Calculated properties

wurtzite AlN with 8.33% Mg and 8.33% Si on the cation sublattice, film orientation (0001), +1% biaxial strain, Al40Mg4Si4N48 simulation cell, one quasi-random structure / DFT (r2SCAN) (remark: not checked against measurements) / c-axis longitudinal speed of sound under open-circuit conditions 10.70 km/s
Yb-doped wurtzite AlN with Yb on 16.7% of cation sites, zero pressure, one Al40Yb8N48 SQS / DFT (PBEsol) / c-axis longitudinal speed of sound under open-circuit conditions 7.95 km/s
Y-doped wurtzite AlN with Y on 33.3% of cation sites, film orientation (0001), +1% biaxial strain, Al32Y16N48 simulation cell, one quasi-random structure / r2SCAN+rVV10 (remark: not checked against measurements) / c-axis longitudinal speed of sound under open-circuit conditions 7.98 km/s
w-Al0.83Sc0.17N with mutually compensating cation and nitrogen vacancies (4.17% and 4.17% of the respective sublattices), zero pressure, one Al38Sc8N46 SQS / DFT (PBEsol) / c-axis longitudinal speed of sound under open-circuit conditions 8.55 km/s
wurtzite Al0.67Sc0.33N with 8.33% Mg and 8.33% Si on the cation sublattice, zero pressure, one Al24Sc16Si4Mg4N48 SQS / DFT (LDA) / c-axis longitudinal speed of sound under open-circuit conditions 8.27 km/s
Ca-doped wurtzite ZnO with Ca on 8.33% of cation sites, zero pressure, one Zn44Ca4O48 SQS / DFT (r2SCAN) (remark: not checked against measurements) / c-axis longitudinal speed of sound under open-circuit conditions 6.22 km/s
wurtzite AlN with 8.33% Zn and 8.33% Ti on the cation sublattice, film orientation (0001), -3% biaxial strain, Al40Zn4Ti4N48 simulation cell, one quasi-random structure / DFT (PBEsol) (remark: not checked against measurements) / c-axis longitudinal speed of sound under open-circuit conditions 10.40 km/s
scandium-doped wurtzite AlN (16.7% of cation sites) with dopants filling consecutive basal planes in turn, no external stress, supercell composition Al40Sc8N48 / r2SCAN+rVV10 / c-axis longitudinal speed of sound under open-circuit conditions 10.18 km/s
wurtzite ZnO with Be on 8.33% of the cation sites, stress-free, one quasi-random Zn44Be4O48 cell / DFT (PBEsol) (remark: not checked against measurements) / c-axis longitudinal speed of sound under open-circuit conditions 6.56 km/s
B-doped wurtzite Al0.75Sc0.25N with B on 8.33% of cation sites, film orientation (0001), 0% biaxial strain, Al32Sc12B4N48 simulation cell, one quasi-random structure / DFT (PBEsol) (remark: not checked against measurements) / c-axis longitudinal speed of sound under open-circuit conditions 9.01 km/s
wurtzite GaN co-doped with Be on 2.08% of cation sites and O on 2.08% of anion sites, zero pressure, one Ga47BeN47O SQS / r2SCAN+rVV10 (remark: not checked against measurements) / c-axis longitudinal speed of sound under open-circuit conditions 8.19 km/s
wurtzite GaN with Gd on 16.7% of the cation sites, (0001) film at -1% biaxial strain, one quasi-random Ga40Gd8N48 cell / DFT (LDA) (remark: not checked against measurements) / c-axis longitudinal speed of sound under open-circuit conditions 6.78 km/s
wurtzite Zn0.67Mg0.33O doped with Hf (2.08% of cation sites), charge-compensated by cation vacancies (2.08% of cation sites), zero pressure, one Zn30Mg16HfO48 SQS / DFT (LDA) (remark: not checked against measurements) / c-axis longitudinal speed of sound under open-circuit conditions 6.09 km/s
wurtzite Al0.75Sc0.25N doped with Si (6.25% of cation sites), charge-compensated by cation vacancies (2.08% of cation sites), film orientation (0001), +1% biaxial strain, Al32Sc12Si3N48 simulation cell, one quasi-random structure / r2SCAN+rVV10 (remark: not checked against measurements) / c-axis longitudinal speed of sound under open-circuit conditions 9.09 km/s
Mg-doped wurtzite BeO with Mg on 50% of cation sites, zero pressure, one Be24Mg24O48 SQS / hybrid DFT (HSE06) (remark: not checked against measurements) / c-axis longitudinal speed of sound under open-circuit conditions 9.05 km/s
wurtzite AlN with Zn on 16.7% of the cation sites and Si on 16.7% of the cation sites, (0001) film at -1% biaxial strain, one quasi-random Al32Zn8Si8N48 cell / r2SCAN+rVV10 (remark: not checked against measurements) / c-axis longitudinal speed of sound under open-circuit conditions 10.53 km/s
wurtzite GaN with 4.17% Sr and 4.17% Ti on the cation sublattice, zero pressure, one Ga44Sr2Ti2N48 SQS / DFT (PBEsol) (remark: not checked against measurements) / c-axis longitudinal speed of sound under open-circuit conditions 7.54 km/s
wurtzite AlN with 4.17% B and 4.17% Y on the cation sublattice, zero pressure, one Al44B2Y2N48 SQS / DFT (LDA) / c-axis longitudinal speed of sound under open-circuit conditions 10.53 km/s
wurtzite-type AlN containing O at 6.25% of anion sites and charge-balancing cation vacancies at 2.08% of cation sites, (0001)-oriented layer strained -2% along both in-plane axes, Al47N45O3 cell / DFT (LDA) (remark: not checked against measurements) / c-axis longitudinal speed of sound under open-circuit conditions 11.23 km/s
wurtzite GaN with 8.33% Mg and 8.33% Ge on the cation sublattice, zero pressure, one Ga40Mg4Ge4N48 SQS / hybrid DFT (HSE06) (remark: not checked against measurements) / c-axis longitudinal speed of sound under open-circuit conditions 8.07 km/s
wurtzite Al0.67Sc0.33N with 8.33% Ca and 8.33% Si on the cation sublattice, zero pressure, one Al24Sc16Si4Ca4N48 SQS / r2SCAN+rVV10 / c-axis longitudinal speed of sound under open-circuit conditions 8.47 km/s
In-doped wurtzite Ga0.75Sc0.25N with In on 2.08% of cation sites, zero pressure, one Ga35Sc12InN48 SQS / DFT (LDA) (remark: not checked against measurements) / c-axis longitudinal speed of sound under open-circuit conditions 7.23 km/s
wurtzite AlN with 8.33% Mg and 8.33% Ti on the cation sublattice, zero pressure, one Al40Mg4Ti4N48 SQS / DFT (LDA) / c-axis longitudinal speed of sound under open-circuit conditions 9.99 km/s
wurtzite AlN with Mg on 2.08% of the cation sites and O on 2.08% of the anion sites, stress-free, one quasi-random Al47MgN47O cell / DFT (PBEsol) / c-axis longitudinal speed of sound under open-circuit conditions 10.74 km/s
wurtzite Al0.75Sc0.25N with Zn on 8.33% of the cation sites and O on 8.33% of the anion sites, stress-free, one quasi-random Al32Sc12Zn4N44O4 cell / hybrid DFT (HSE06) / c-axis longitudinal speed of sound under open-circuit conditions 8.86 km/s
Ga-doped wurtzite Al0.67Sc0.33N with Ga on 16.7% of cation sites, film orientation (0001), +1% biaxial strain, Al24Sc16Ga8N48 simulation cell, one quasi-random structure / DFT (LDA) (remark: not checked against measurements) / c-axis longitudinal speed of sound under open-circuit conditions 7.92 km/s
wurtzite AlN doped with La (25% of all cation sites), with the dopants restricted to alternating c-planes, no external stress, supercell composition Al36La12N48 / DFT (r2SCAN) / c-axis longitudinal speed of sound under open-circuit conditions 7.84 km/s
wurtzite AlN with 8.33% Zn and 8.33% Zr on the cation sublattice, film orientation (0001), +3% biaxial strain, Al40Zn4Zr4N48 simulation cell, one quasi-random structure / DFT (LDA) (remark: not checked against measurements) / c-axis longitudinal speed of sound under open-circuit conditions 8.77 km/s
wurtzite AlN with Zn on 8.33% of the cation sites and Hf on 8.33% of the cation sites, stress-free, one quasi-random Al40Zn4Hf4N48 cell / DFT (LDA) / c-axis longitudinal speed of sound under open-circuit conditions 8.85 km/s
wurtzite Al0.75Sc0.25N co-doped with Hf on 2.08% of cation sites and C on 2.08% of anion sites, zero pressure, one Al35Sc12HfCN47 SQS / DFT (PBEsol) / c-axis longitudinal speed of sound under open-circuit conditions 8.62 km/s
wurtzite ZnO with Na on 8.33% of the cation sites and In on 8.33% of the cation sites, stress-free, one quasi-random Zn40Na4In4O48 cell / DFT (LDA) (remark: not checked against measurements; the gap is narrow, which makes responses unsure) / c-axis longitudinal speed of sound under open-circuit conditions 6.02 km/s
wurtzite ZnO with Mg on 50% of the cation sites, (0001) film at 0% biaxial strain, one quasi-random Zn24Mg24O48 cell / DFT (r2SCAN) (remark: not checked against measurements) / c-axis longitudinal speed of sound under open-circuit conditions 7.08 km/s